intermediate of the gas-phase ligand exchange Ir(acac)(cod) + Al(CH3)3 → Ir(CH3)(cod) + Al(acac)(CH3)2, singlet, with both the old and the new bonds; acac: acetylacetonate, cod: 1,5-cyclooctadiene; PBE0-D3(BJ)//ωB97X-D3(BJ) (remark: not checked against measurements); H(298 K) − ΣH(free reactants, 298 K) -91.0 kJ mol⁻¹
the aqueous cleavage of the Si-O bond of Si-OH at a corner of the cube Si8O12, whose other corners bear H (a cluster model of SiO2) by H3PO4, 3 further explicit waters, etchant at 1 mol/L, associative path; r2SCAN-D4/SMD//B3LYP-D4 (remark: this method missed its lab check; the change with temperature is unreliable; a structure keeps a stray imaginary mode; the vibrations don't confirm a saddle); lg(k/s⁻¹) per bond from Eyring theory at 80 °C and c(etchant) = 1 mol/L 0.5; lg(k/s⁻¹) per bond from Eyring theory at 160 °C and c(etchant) = 1 mol/L 0.6